amorphous In80Si20 oxide was studied in r2SCAN+rVV10 (remark: a learned potential made the glass), where its density equals 5.973 g cm⁻³, its Young's modulus equals 93.5 GPa, its mean coordination of the cations equals 5.28, its average bond length equals 2.072 Å and its formation energy equals -2.04 eV atom⁻¹.
Within r2SCAN+rVV10, glassy Ge0.06Te0.59Se0.35 (remark: a learned potential made the glass) is found to have a density of 5.242 g cm⁻³, a Young's modulus of 16.8 GPa, a CN_avg of 2.29, an average bond length of 2.644 Å and a formation energy of 0.0586 eV atom⁻¹.
glassy In0.49Sn0.34Si0.12Hf0.05O1.755 was studied in r2SCAN+rVV10 (remark: a learned potential made the glass), where its density equals 6.308 g cm⁻³, its Young's modulus equals 109 GPa, its mean coordination of the cations equals 5.51, its average bond length equals 2.071 Å and its formation energy equals -2.02 eV atom⁻¹.
Within r2SCAN+rVV10, amorphous Si50Al29Zr21 oxide (remark: a learned potential made the glass) is found to have a density of 3.162 g cm⁻³, a Young's modulus of 90.4 GPa, a mean coordination of the cations of 4.47, an average bond length of 1.806 Å and a formation energy of -3.15 eV atom⁻¹.